We ran rMS-RPBEl on a TaNb2Mo5(1 0 0) slab in #139 (t_film = 4.5 Å) (remark: doubtful: it includes the strain energy of another functional's geometry) and found that its E_surf is 2.80 J m-2.
When a neutral tin vacancy defect (8-fold site) in AgAu3Cu2Sn2 in #6 (periodic cell with 32 atoms) is calculated with PBEsol, the average DOS within approximately ±0.4 eV of the Fermi level is 0.344 states/eV per atom.
We ran HSE06 on neutral antisite tellurium on the zinc sublattice (site 5 of 8) in ordered ZnS0.625Se0.25Te0.125 in #156 (periodic cell with 48 atoms) and found that its calculated width of the largest electronic gap close to EF is 0.523 eV, its calculated highest occupied to lowest unoccupied eigenvalue gap is 0.523 eV, its total spin moment per cell is 0.000 Bohr magnetons and its maximum site-projected spin moment is 0.000 Bohr magnetons.
When ordered Ba0.5Ca0.5 in #129 is calculated with vdW-DF3-opt2 (remark: doubtful: it includes the strain energy of another functional's geometry), the formation enthalpy is 0.03 eV/atom.
We ran WC on C15 ScAl2 in #227 and found that its average DOS within approximately ±0.4 eV of the Fermi level is 0.554 states/eV per atom.
When ordered Cs2SnBr1.5Cl0.5I2 in #12 is calculated with LDA, the calculated E_gap is 0.89 eV.
We ran PBEsol on a Zr3Se2(1 0 0) slab in #139 (t_film = 7.3 Å) and found that its E_surf is 1.69 J m-2.
When Y2AgNi3Ge4 in #21 is calculated with HSEsol, the average DOS within approximately ±0.4 eV of the Fermi level is 0.330 states/eV per atom.